DFT results

| formula | symmetry | method | result |
|---|---|---|---|
| orthorhombic Y2GeP | Cmcm, No. 63 | DFT-r2SCAN | interband imaginary permittivity ε″ at 3 eV 13; interband imaginary permittivity ε″ at 5 eV 8.1 |
| tetragonal Zn3Ag4MgSr2 | P-4m2, No. 115 | DFT-r2SCAN | interband imaginary permittivity ε″ at 3 eV 2.7; interband imaginary permittivity ε″ at 5 eV 2.9 |
| orthorhombic Ga8Rh2Ni3 | Cmmm, No. 65 | DFT-r2SCAN | interband imaginary permittivity ε″ at 0.5 eV 106; interband imaginary permittivity ε″ at 0.75 eV 62; interband imaginary permittivity ε″ at 1 eV 36; interband imaginary permittivity ε″ at 1.25 eV 26; interband imaginary permittivity ε″ at 1.5 eV 15; interband imaginary permittivity ε″ at 2 eV 10 |
| MgAu7Al2 | I4/mmm | DFT-r2SCAN | interband imaginary permittivity ε″ at 3 eV 5.6; interband imaginary permittivity ε″ at 5 eV 3.9 |